DFT results

When an overlayer of N atoms on C49-TiSi₂(021) (Si termination, a < c < b) (supercell area of 1.36 nm²) is calculated with RPBE//rev-vdW-DF2 (remark: not checked against measurements; the surface itself rearranges), the adsorbate formation energy averaged over the layer, 9.6 nm⁻², with the chemical potential set by N₂(g) is -0.49 eV. When an adlayer of (CH3)3CN on Mo/Si-terminated tetragonal MoSi2(110) (1.25 nm² cell) is calculated with optB88-vdW//rev-vdW-DF2 (remark: not checked against measurements; a forced packing, past saturation), the adlayer formation energy per adsorbate at 4.0 nm⁻², from CH₄(g), NH₃(g) and H₂(g) is 2.13 eV. When the CH₃O adlayer on the Si-terminated TiSi(210) surface (b < c < a) (supercell area of 0.97 nm²) is calculated with optB88-vdW//rev-vdW-DF2 (remark: not checked against measurements), the adlayer formation energy per adsorbate at 1.0 nm⁻², from CH₄(g), H₂O(g) and H₂(g) is -0.26 eV, the adlayer formation energy per adsorbate at 2.1 nm⁻², from CH₄(g), H₂O(g) and H₂(g) is -0.28 eV, the adlayer formation energy per adsorbate at 3.1 nm⁻², from CH₄(g), H₂O(g) and H₂(g) is -0.25 eV, the adlayer formation energy per adsorbate at 4.1 nm⁻², from CH₄(g), H₂O(g) and H₂(g) is -0.25 eV, the adlayer formation energy per adsorbate at 6.2 nm⁻², from CH₄(g), H₂O(g) and H₂(g) is -0.14 eV and the adlayer formation energy per adsorbate at 8.2 nm⁻², from CH₄(g), H₂O(g) and H₂(g) is 0.00 eV. When Al(CH₃)(ads) on Ru(101̄1) (supercell area of 0.93 nm²) is calculated with RPBE//rev-vdW-DF2 (remark: not checked against measurements), the average formation energy per adsorbate at a coverage of 9.7 nm⁻², relative to bulk Al and gas-phase CH₄ and H₂ is -0.49 eV and the average formation energy per adsorbate at a coverage of 10.8 nm⁻², relative to bulk Al and gas-phase CH₄ and H₂ is -0.23 eV.